DFT results

We ran PBEsol on Ba2ZrTiO6 (P4/mmm) (at 6 GPa) and found that its dilatation ΔV/V is -3.237 %.

When hexagonal CrPCl (P-6m2) (at 2 gigapascals) is calculated with rev-vdW-DF2, the dilatation ΔV/V is -5.553 %.